Simulation summary

Hf2FeTe in P63/mmc, No. 194 by r2SCAN meta-GGA => calculated band gap 0.00 eV
CaSnTe2 in Pm, No. 6 by HSE06 hybrid DFT => calculated band gap 0.56 eV